Simulation summary

When rhombohedral CdZn$_{3}$S$_{3}$Se [R3m] is calculated with SOGGA, the mean atomic volume is 21.1 Å3/atom.